{"formula": "trigonal Al₃CuTi₄", "sg": "P3m1", "case": "substitutional Ga on the Al site (next to 9 Al and 3 Cu), 1/12 substitution", "xc": "DFT-r2SCAN", "lattice constant a [Å]": 2.877, "lattice constant c [Å]": 17.94, "mean distance from the doped site to its 12 nearest neighbours [Å]": 2.787, "change in volume per atom [%]": 0.071}
{"formula": "monoclinic AlGa₃As₂Sb₂", "sg": "C2", "case": "neutral vacant As site (next to 2 Al and 2 Ga), 48-atom cell, chemical potentials of the pure elements", "xc": "DFT (LDA)", "remark": "doubtful: it includes the strain energy of another functional's geometry", "defect formation energy [eV]": 3.31}
{"formula": "β-Cr2N", "sg": "P-31m", "case": "In substituting for Cr, 1 in 18", "xc": "DFT-PBEsol", "density of states within about 0.4 eV of the Fermi level [states/eV per atom]": 1.022}
{"formula": "triclinic AlBr₄", "sg": "P1̄", "case": "substitutional Cl on the Br site (site 2 of 4), doped with 12.5% chlorine", "xc": "HSE06+D3(BJ)", "calculated widest gap near the Fermi level [eV]": 3.564, "calculated gap between filled and empty levels [eV]": 3.564}
{"formula": "Ti3ZnN", "sg": "P63/mmc", "case": "(10-10) surface, 14.7 Å film", "xc": "DFT (LDA)", "remark": "doubtful: it includes the strain energy of another functional's geometry", "surface energy [J/m²]": 2.27}
{"formula": "cubic Zn₄MoZr", "sg": "F4̄3m", "case": "neutral vacant Zn site, supercell size: 24 atoms", "xc": "vdW-DF-cx", "density of states within about 0.4 eV of the Fermi level [states/eV per atom]": 0.715}
{"formula": "MoMnFeGa", "sg": "F-43m", "case": "(110) surface, 6.1 Å film", "xc": "DFT-PBEsol", "net moment [μB per atom]": 0.52}
{"formula": "Co3Pt4Ni2", "sg": "C2/m", "xc": "MACE-MPA-0 (machine-learned potential)", "shear modulus (Hill average) [GPa]": 98.27, "Young's modulus (Hill average) [GPa]": 258.5, "Poisson's ratio (Hill average)": 0.315, "longitudinal speed of sound in a polycrystal [km/s]": 4.939, "transverse speed of sound in a polycrystal [km/s]": 2.565, "elastic Debye temperature [K]": 361.0}
{"formula": "BeCd2HgTe4", "sg": "I-42m", "xc": "WC", "remark": "doubtful: it includes the strain energy of another functional's geometry", "energy of formation [eV per atom]": -0.29}
{"formula": "tetragonal MoSc₂O₆", "sg": "P4₂/mnm", "case": "(001) surface, 9.3-Å-thick slab", "xc": "DFT-HSE06", "surface energy [J/m²]": 1.32}
{"formula": "tetragonal AgAu₃La₂Si₄", "sg": "P4̄m2", "case": "substitutional Pd on the Au site (5-fold site), 1/12 substitution", "xc": "DFT-r2SCAN", "lattice constant a [Å]": 4.392, "lattice constant c [Å]": 10.21, "mean distance from the doped site to its 5 nearest neighbours [Å]": 2.434, "change in volume per atom [%]": -0.498}
{"formula": "tetragonal Al₄GaAs₃Sb₂", "sg": "I4̄m2", "case": "substitutional Ge on the Al site (site 1 of 2), 1/20 substitution", "xc": "DFT-r2SCAN", "lattice constant a [Å]": 4.161, "lattice constant c [Å]": 29.44, "mean distance from the doped site to its 4 nearest neighbours [Å]": 2.615, "change in volume per atom [%]": 0.455}